Formula & Space group & Case & experimental value & Theory & Remark & Result \\
\hline
La3 O6 Y1 & R-3, #148 & - & - & MACE-MPA-0 (machine-learned potential) & - & formation energy per atom -3.6 eV per atom \\
A15 Ta(0 0 1) slab & - & d_slab = 5.9 Å & Ta (Im-3m): work function = 4.15 eV (single crystal, (001) face) & PBEsol & - & electron work function 3.7 eV \\
Ge5Si7 & P3m1 & - & - & PBEsol & - & bulk modulus B0 84 GPa \\
Hf1 S8 Ta2 Zr1 & P2/m, #10 & neutral Zr(Ta) center (site 2 of 2), 24 atoms per supercell & - & PBE+D3(BJ) & - & average outward relaxation of the first-neighbor shell around the defect 0.061 Å; maximum host-atom displacement 0.069 Å \\
rucklidgeite (PbBi2Te4) & - & atomically thin sheet, 2-layer & - & r2SCAN+rVV10 & - & ionisation energy 5.2 eV \\
Hg5SeTe4 & Cm & (010) surface, 9.1 Å film & - & PBE+D3(BJ) & - & conduction band minimum below the vacuum level 3.9 eV \\
C3 Ge2 Si5 & Cm, #8 & neutral Ge(Si) center (site 3 of 3), 30-atom supercell, referenced to the pure elements & - & r2SCAN & doubtful: it includes the strain energy of another functional's geometry & defect formation energy 0.7 eV \\
Ge3 Mo2 Si5 W2 & Pm, #6 & neutral Si(W) center (next to 4 Ge and 6 Si), 24 atoms per supercell & - & PBE & - & mean density of states in a window of roughly ±0.4 eV centred on EF 0.323 states/eV per atom \\
pyrargyrite Ag3SbS3 & R3c, #161 & neutral Vac(Sb) center, 28 atoms per supercell & - & PBEsol+D3(BJ) & doubtful & total magnetization of the cell 0.166 μ_B; maximum site-projected spin moment 0.026 μ_B \\
PbCdF4 & R-3m & - & - & PBE & doubtful & average high-frequency dielectric constant 3.142; isotropically averaged refractive index n(λ → ∞) 1.773 \\
WVC2 & Pmm2 & B substituting for C (next to 4 V and 2 W), 6.25% B & - & PBE & - & mean density of states in a window of roughly ±0.4 eV centred on EF 0.674 states/eV per atom \\
Fe3 Ge1(0001) slab & P6_3/mmc, #194 & d_slab = 8.1 Å & - & LDA & - & electron work function 5.1 eV \\
AlB$_3$P$_2$Sb$_2$ & Cmm2, orthorhombic & zinc-on-boron substitution (next to 2 P and 2 Sb), substituted fraction x = 1/12 & - & optB88-vdW & - & mean density of states in a window of roughly ±0.4 eV centred on EF 0.149 states/eV per atom \\
SrN2 & I4/mmm & - & - & r2SCAN & doubtful: it includes the strain energy of another functional's geometry & formation energy per atom -0.6 eV per atom \\
wurtzite MgTe & P63mc & (10-10) surface, 11.9 Å film & - & PBEsol+D3 & doubtful: it includes the strain energy of another functional's geometry & surface formation energy 0.4 J/m2 \\
Y2Sc3In3N8 & Cmm2 & - & - & PBE & - & bulk modulus B0 168 GPa \\